First-principles data

[HISS] H at an interstitial site in a-InGaZnO4, realization no. 2 of the 168-atom cell (remark: a learned potential made the glass; the activation energy is too high, to judge by measurements): percolation barrier for migration, referenced to the deepest site, charge +1 = 1.24 eV